First-principles data

amorphous SiO2 with 4.1 F per nm², etch step (*O)SiF3 + FNO(g) → *ONO + SiF4(g) (FNO breaking the last Si-O back bond; once the site has reacted with 2 HF), at the Si that starts bonded to F at 1.56, F at 1.57, F at 1.57 and O at 1.60 Å, whose 1.60 Å bond breaks, 1.45 nm² cell by transition-state theory on RPBE//r²SCAN+rVV10 (remark: r2SCAN+rVV10 missed its lab check on barriers; a lower path may exist; one patch of a glass that a learned potential made; one site of one small amorphous model; the surface is metastable, as it has a lower form) -> log10 of the rate of crossing the barrier in s⁻¹ (from the gas at 1 Torr, per free site, 25 °C) -17.0, log10 of the rate of crossing the barrier in s⁻¹ (from the gas at 1 Torr, per free site, 250 °C) -9.6, log10 of the rate of crossing the barrier in s⁻¹ (from the gas at 1 Torr, per free site, 600 °C) -5.4, log10 of the rate constant of crossing the barrier in s⁻¹ (from the adsorbed state, 25 °C) -10.2, log10 of the rate constant of crossing the barrier in s⁻¹ (from the adsorbed state, 250 °C) -1.4, log10 of the rate constant of crossing the barrier in s⁻¹ (from the adsorbed state, 600 °C) 3.3